Computed values

Crystal; Case; Theory; Remark; Result
a-La40O60; Cr_La defect, mean over sites; HSE06; "this method missed its lab check; a learned potential made the glass"; "vertical level above valence band (charge -1 to 0) 1.38 eV; vertical level below conduction band (charge -1 to 0) 3.38 eV"
In0.1429Ga0.1429Zn0.1429O0.5714 glass; point defect Pb_Ga, site-averaged; HSE06; "this method missed its lab check; a learned potential made the glass"; "vertical level above valence band (charge 0 to +1) 0.73 eV; vertical level below conduction band (charge 0 to +1) 1.96 eV; vertical level above valence band (charge -1 to 0) 0.73 eV; vertical level below conduction band (charge -1 to 0) 1.96 eV"
a-Ga40O60; Nb_Ga defect, mean over sites; HSE06; "this method missed its lab check; a learned potential made the glass"; "vertical level above valence band (charge +1 to +2) 2.04 eV; vertical level below conduction band (charge +1 to +2) 1.71 eV; vertical level above valence band (charge 0 to +1) 1.92 eV; vertical level below conduction band (charge 0 to +1) 1.86 eV"
a-Si40N40O20; Cu_i defect, mean over sites; HSE06; "this method missed its lab check in oxides; a learned potential made the glass; only 2 of 6 sites gave a value"; "vertical level above valence band (charge +1 to +2) -0.74 eV; vertical level below conduction band (charge +1 to +2) 5.70 eV"